calcium fluoride [Fm-3m], Au_i diffusion, fluorite-type, q = -1 / HSE06 (remark: In r2SCAN a form with the displaced host atom further from the guest, or the host further rearranged, lies up to 0.6 eV below the lowest compact form; The lowest form's or the saddle's largest moves, in the smaller cell and then in HSE06, add up to over 0.8 Å, so HSE06's value is less sure) / migration barrier (within the (1 1 1) plane): 0.12 eV
Ba2Li2SbAs [P-6m2], V_Li center, site 1a at 0 0 0, in the growth that favours it most / r²SCAN+rVV10 with HSE06 band edges (remark: further charges may be stable) / formation energy with Fermi level in mid gap: -0.05 eV
Ti5CN4 [R-3m], (10-110) facet, Ti5CN4 termination above Ti5CN4 / r2SCAN / tensile surface stress averaged over directions: 4.2 N/m
GaS [R-3m] / r²SCAN+rVV10 / energy above hull: 6 meV/atom / cohesive energy: 3.82 eV/atom / density: 3.91 g/cm³; vs lab value: GaS (hexagonal (lamellar), P63/mmc): density 3.86 g/cm³
SbAsSe3 [Pnma], Sb_As center, in the growth that favours it most / r²SCAN+rVV10 with HSE06 band edges (remark: further charges may be stable) / formation energy with Fermi level at valence band top (charge 0): 0.11 eV
Be2Sn2As3P [C2], Be vacancy / r²SCAN with HSE06 band edges (remark: further charges may be stable) / transition level above valence band (+2/+1): 0.34 eV / transition level below conduction band (+2/+1): 1.02 eV / transition level above valence band (+1/0): 0.43 eV / transition level below conduction band (+1/0): 0.93 eV / transition level above valence band (0/-2): 0.44 eV / transition level below conduction band (0/-2): 0.92 eV
phosphorus [P-3m1], (0001) facet, P termination above P / r²SCAN+rVV10 / outer atoms move out from slab middle (P): 0.02 Å
SnMgAg2Se4 [I-4], V_Se center / HSE06 (remark: further charges may be stable) / transition level above valence band (+2/0): 0.29 eV / transition level below conduction band (+2/0): 1.02 eV
AgBaSb [P63/mmc], Ag_i center / DD-RSH-CAM / transition level above valence band (+1/0): 0.43 eV / transition level below conduction band (+1/0): 0.00 eV
cubic perovskite barium zirconate, N_O center / r²SCAN with HSE06 band edges / transition level above valence band (+3/+2): 1.24 eV / transition level below conduction band (+3/+2): 3.45 eV / transition level above valence band (0/-1): 1.88 eV / transition level below conduction band (0/-1): 2.81 eV
VMg3Cl8 [R-3m] / r²SCAN+U+rVV10 / exfoliation energy: 11.7 meV/Å² / exfoliation energy: 44 meV/atom / layer ionisation energy: 6.22 eV / layer electron affinity: 2.68 eV / layer thickness between outermost nuclei: 2.74 Å
tetragonal silicon disulfide [I-42d], V_S center, in the growth that favours it most / r²SCAN with HSE06 band edges / formation energy with Fermi level in mid gap: 1.41 eV